Within a mean-field microkinetic model on r2SCAN+rVV10//rev-vdW-DF2 (worse than guessing on published processes), two-step (AB) thermal ALD of Rh on single-crystal Rh(111), A = RhCl3, B = H2O (doses: 10 Pa for 2 s then 100 Pa for 10 s, with 5 s purges) (remark: this model missed its lab check; the slab's lower magnetic state isn't used; no growth of Rh; that may be false, as this functional puts deposition too far uphill) is found to have a net Rh deposition per ALD cycle at 100 °C of 0.00 atoms/nm² and a net Rh deposition per ALD cycle at 200 °C of 0.00 atoms/nm².